DFT results

We ran r2SCAN on TiFePt2 [P4/mmm] and found that its largest atomic moment is 2.86 μB, its magnetisation is 0.40 T, its size of the spin polarisation at Fermi level is 53 % and its lead of parallel spins over the best other order is 85 meV per magnetic atom.

We ran PBEsol on Ni2SbTe [P-6m2] and found that its shear modulus is 49 GPa and its Young's modulus is 130 GPa.

We ran r2SCAN on Hf3SiO8 [I-42m] and found that its density is 9.07 g/cm³, its energy above competing phases is 58 meV/atom and its cohesive energy is 7.44 eV/atom.

When CaCoF5 [C2/c] is calculated with derived from the RPA on the spins' coupling (on r²SCAN+U's orbitals), the lead of the best antiparallel order over parallel spins by the RPA is 22 meV per magnetic atom.

We ran r2SCAN on ZrCuSn [Pnma] and found that its volume is 19 Å³ per atom.

When Co8Cu [I4/mmm] is calculated with r2SCAN, the volume is 11 Å³ per atom.

We ran r2SCAN on Ga2Si2O7 [P2_1/c] and found that its volume is 11 Å³ per atom.

When Ga4Al2O9 [P-1] is calculated with G0W0 with spin-orbit coupling, the computed band gap is 5.8 eV.

We ran r²SCAN+U on ZnCoFe4O8 [R3m] and found that its density is 5.28 g/cm³ and its energy above competing phases is 10 meV/atom.

When ZrS3 [P2_1/m] is calculated with AMSET (on r²SCAN's bands), the mobility of electrons in the cell is 47.3 cm²/(V s) and the mobility of holes in the cell is 39.8 cm²/(V s).

When ordered Mg0.2Zn0.8S [I-4] is calculated with r²SCAN+rVV10, the formation energy is -1.1 eV per atom.

We ran r²SCAN+U on BiMn2O2(AsO4) [Pnma] and found that its shear modulus is 34 GPa and its Young's modulus is 90 GPa.

When Ca3N2 [P-3m1] is calculated with AFQMC on cohesion (against r²SCAN), the correction by AFQMC to the cohesive energy is -0.27 eV per atom.

We ran HSE06 on Bi2SeS2 [Pnma] and found that its computed band gap is 1.7 eV.

We ran derived from r²SCAN and from the RPA on formation and cohesion (on r²SCAN's orbitals) on CaGeTe2 [R-3m] and found that its disagreement between the RPA's formation energy and the functional's is 0.057 eV per atom.

When Ba2CoH6 [Fm-3m] is calculated with r2SCAN, the formation energy is -0.6 eV per atom.

We ran r2SCAN on MgAuSb [F-43m] and found that its shear modulus is 28 GPa and its Young's modulus is 76 GPa.

We ran r²SCAN+rVV10 on CsLiZnTe2 [I-4m2] and found that its density is 4.98 g/cm³, its energy above competing phases is -39 meV/atom and its cohesive energy is 2.87 eV/atom.

We ran r2SCAN on Sr2PtO3 [Immm] and found that its bulk modulus is 114 GPa.

When MgCN2 [R-3m] is calculated with derived from diffusion Monte Carlo on cohesion (with LDA's fixed nodes) and from the RPA on formation and cohesion (on r²SCAN's orbitals), the shortfall of the RPA's cohesive energy is 0.26 eV per atom.

When SrPbMnS4 [Fdd2] is calculated with r²SCAN+U, the bulk modulus is 36 GPa.

When the (0001) surface of layered LiRhO2 [R-3m] is calculated with r2SCAN, the surface energy is 0.9 J/m².

We ran GW (G₀W₀@HSE06) on alpha-Hg3S2Cl2 [I2_13] and found that its computed band gap is 3.9 eV. When Hg3S2Cl2 (I213) is measured, the optical gap is 3.2 eV.

When CuGa3As2Se2 [P-4m2] is calculated with HSE06, with r²SCAN's spin-orbit correction, the computed band gap in the cell is 0.99 eV.